Simulation summary

Task: estimate the HSE06-D3(BJ)//r²SCAN+rVV10 result for the reaction In* + 3 F* + 2 SiI4(g) → In vacancy + InFI2(g) + 2 SiFI3(g) at a top In atom (originally bonded to 6 F) on InF₃ surface with (01-12) orientation (1.17 nm² cell) (remark: r2SCAN+rVV10 missed its lab check on which materials etch).
Answer: overall reaction energy per atom removed 1.88 eV

Task: estimate the transition-state theory on optB88-vdW//r²SCAN+rVV10 result for ethanol adsorbed on (3 NH₂ + 1 NH₃) per 4 top Al atoms on AlN(0001) (1.00 nm² cell) (remark: not checked against measurements; the polar slab has an unscreened field).
Answer: Arrhenius activation energy of molecular desorption (250 °C) 0.40 eV, log10 of the rate constant of molecular desorption in s⁻¹ (150 °C) 11.4, log10 of the rate constant of molecular desorption in s⁻¹ (250 °C) 12.3 and log10 of the rate constant of molecular desorption in s⁻¹ (350 °C) 12.9

Task: estimate the HSE06 result for an O vacancy with added Cl near the interface of amorphous HfO2 on amorphous In2O3 (0.0 Å into the amorphous HfO2 from interface 1) (remark: one site in one model; shallow levels aren't counted).
Answer: stable charge across the gap of amorphous In2O3 1 e

Task: estimate the PW6B95-D3(BJ)//ωB97X-D3(BJ) result for TaF₅ + Si₂Cl₆ → Ta(SiCl₃)F₄ + SiCl₃F (silylation, gas phase) (remark: not checked against measurements).
Answer: reaction enthalpy at 298 K 32.8 kJ/mol

Task: estimate the PBEsol result for the band of the Si-H stretch of SiH bonded to three Si (one mode per cell) at the reacting site after the step SiH2Cl2(g) → SiHCl2* + H* (at the two atoms of one dimer (bare Si and bare Si)) on bare Si(001)-2×1 (2.4 nm² cell) (remark: the product may have lower forms).
Answer: harmonic wavenumber 2094 cm-1

Task: estimate the RPBE//rev-vdW-DF2 result for the reaction AlH(CH3)2I* → AlH(CH3)I* + CH3* on Al-terminated Al3Ti(110) (remark: a bond is so stretched that an adsorbate may be little more than its pieces; only an estimate, as no saddle converged).
Answer: activation barrier from the adsorbed reactant 0.20 eV

Task: estimate the HSE06-D3(BJ)//r²SCAN+rVV10 with a ωB97M-V cluster correction result for the etch step (*Ge)GeI3 → *GeI + GeI2(g) (GeI2 leaving) on Ge(111) with a monolayer of H (one on each outermost Ge atom) (1.25 nm² cell) (remark: r2SCAN+rVV10 missed its lab check on barriers).
Answer: activation barrier 1.08 eV, reverse barrier (from the adsorbed products) 0.82 eV and overall barrier (largest rise from any state to a later one, desorption included) 1.08 eV

Task: estimate the r2SCAN result for Al at the Σ7 (321)[-111] symmetric tilt grain boundary in fcc Cu (most stable site, one solute atom per 0.96 nm²).
Answer: shortest Al-Cu distance from the solute 2.48 Å, Bader charge of the Al solute 1.53 e and Voronoi volume of the Al solute 13.5 Å³

Q: What does RPBE//r²SCAN+rVV10 give for the reaction Ga(acac)2* + F* + Sn(acac)2(g) → Ga(acac)3* + SnF(acac)(g) at the added Ga atom (originally bonded to 6 F) on GaF₃(01-12) slab with one more GaF₃ unit (2.01 nm² cell) (remark: not checked against measurements; a state may be metastable; crowded by its periodic images)?
A: The reaction energy of the ligand's uptake is 1.64 eV.

Q: What does HSE06 on r²SCAN geometries give for an O atom (bonded to 1 In, 1 Ga and 1 Zn; to 2 In and 1 Zn without the defect; 1.52 Å from the defect) at interstitial H (charge -1; as a hydroxyl; nearest metals Zn at 2.4 Å, Ga at 2.5 Å, Ga at 2.5 Å, In at 2.7 Å and Zn at 3.2 Å) in InGaZnO₄ (amorphous) (remark: such values missed their lab check; a learned potential made the glass; metals trap two of the electrons, and in HSE06 such forms are almost never as stable as charge +1; includes a lasting rearrangement of the glass)?
A: The quadrupole coupling C_Q of ¹⁷O is 4.03 MHz.

Task: estimate the rev-vdW-DF2 result for the reaction SiH2CH3* → CH3* + SiH2* on Co/Si-terminated CoSi2(110) (remark: not checked against measurements).
Answer: reaction energy (each species adsorbed separately) 0.32 eV

Q: What does a collision-limit estimate on ωB97M-V//PBE0-D3(BJ) give for the gas-phase reaction TaFCl4 → TaCl4 + F (remark: not checked against measurements)?
A: The log10 of an upper bound on the high-pressure rate constant in s⁻¹ (200 °C) is -38.5, the log10 of an upper bound on the high-pressure rate constant in s⁻¹ (300 °C) is -28.8 and the log10 of an upper bound on the high-pressure rate constant in s⁻¹ (400 °C) is -21.9.

Q: What does DD-PBE0 on HSE06 geometries give for the Al-B pair (Al_Si–B_Si) in quartz (silica) (space group P3₂21, #154) (charge -1, spin 1/2, about C1 symmetry, nucleus: O with 1 B at 1.53 Å and 1 Al at 1.84 Å, with the most spin) (remark: HSE06, which gave the structure, may spread the hole too far)?
A: The isotropic ¹⁷O hyperfine coupling a is -67.4 MHz, the axial ¹⁷O hyperfine coupling b (A∥ = a + 2b) is -136 MHz, the quadrupole coupling eQVzz/h of ¹⁷O is -14.9 MHz and the net spin on the atom (in its Voronoi cell) is 0.912 electrons.

Task: estimate the RPBE//r²SCAN+rVV10 result for the reaction Sn(CH3)* + F* + Al(CH3)3(g) → Sn(CH3)2* + AlF(CH3)2(g) at a top Sn atom (originally bonded to 6 F) on SnF₄ surface with (001) orientation (1.65 nm² cell) (remark: not checked against measurements; a state may be metastable).
Answer: reaction energy of the ligand's uptake 0.21 eV

Task: estimate the PBEsol ΔSCF on HSE06 geometries result for an N atom (bonded to 4 Ga at 1.95 to 1.98 Å; 1.2 Å into the GaN from the interface at the Ga face (0001) of GaN) in a stack of Si₃N₄ on the polar planes of GaN (remark: atoms' shifts narrowly missed their lab check; one small model of the interface).
Answer: core-level N 1s binding-energy shift (relative to the mean line inside the GaN) 0.00 eV, initial-state part of the N 1s shift (relative to the mean line inside the GaN) 0.05 eV and final-state (screening) part of the N 1s shift (relative to the mean line inside the GaN) -0.05 eV

Q: What does HSE06 give for a Ta interstitial defect (Taᵢ) in zinc-blende gallium antimonide?
A: The distance from the Ta atom to its nearest neighbour, Ga (charge +2) is 2.76 Å, the distance from the Ta atom to its nearest neighbour, Ga (charge +1) is 2.61 Å and the distance from the Ta atom to its nearest neighbour, Ga (charge 0) is 2.58 Å.